Formula & Space group & Case & Method & Result \\
\hline
Mo2 Se1 Te3 & P$\bar{6}$m2, #187 & (0001)-plane biaxial strain: -2% & HSE06@PBE & theoretical smallest direct gap 1.114 eV \\
Ge1 O4 Sn3 & Cm, #8 & at a pressure of 6 GPa & optB88-vdW & volume 16.0 Å³ per atom \\